La2B3N3 (space group P-62m) by r2SCAN meta-GGA -> cell volume per atom 14.2 Å³/atom
Y2RuIn (space group P4/mmm) by r2SCAN meta-GGA -> ρ 7.05 g/cm3, decomposition energy (negative if stable) -19 meV atom⁻¹, cohesive energy of the solid 4.76 eV/atom, DOS at the Fermi level 0.40 per eV per atom
Tl4SiO4 (space group I4_1/a) by r²SCAN, averaged at 300 K -> avg. m_h* 1.58 m_0
Cs2SrI2Cl2 (space group I4/mmm) by r²SCAN+rVV10 -> ρ 3.73 g/cm3, decomposition energy (negative if stable) 22 meV atom⁻¹, cohesive energy of the solid 3.55 eV/atom
SrNbO2N (space group Ima2) by r2SCAN meta-GGA -> computed Kane energy E_P of the lowest direct interband transition 0.00 eV, computed energy of the absorption threshold above the fundamental gap 0.45 eV
CsSbO2 (space group C2/c) by r2SCAN meta-GGA -> cell volume per atom 24.1 Å³/atom
Pb3I2Cl4 (space group R-3m) by r²SCAN+rVV10 -> ρ 5.64 g/cm3, decomposition energy (negative if stable) 41 meV atom⁻¹, cohesive energy of the solid 3.12 eV/atom
Cs2TlInF6 (space group Fm-3m) by r2SCAN meta-GGA -> ρ 5.49 g/cm3, decomposition energy (negative if stable) -19 meV atom⁻¹, cohesive energy of the solid 3.88 eV/atom
PaRuGa2 (space group Cmcm) by DFT (PBE) -> magnetic moment 0.00 Bohr magnetons per atom
TlAgSe (space group Pnma) by r²SCAN+rVV10 -> effective hole mass m_h* along the direction of largest mass 0.84 m_0, energy separation between the highest and second-highest valence bands at the VBM k-point 0.28 eV, smallest splitting between the lowest and next conduction bands near the conduction band minimum 0.00 eV, minimum splitting between the top two valence bands near the VBM 0.00 eV, mean effective mass m* of the heavier charge carrier 0.62 m_0
NOClF4 (space group Cm) by r²SCAN+D4 -> ρ 2.27 g/cm3, decomposition energy (negative if stable) 33 meV atom⁻¹
SrGa2Al2 (space group I4/mmm) by r2SCAN meta-GGA -> ρ 4.46 g/cm3, decomposition energy (negative if stable) -33 meV atom⁻¹, cohesive energy of the solid 3.37 eV/atom, DOS at the Fermi level 0.27 per eV per atom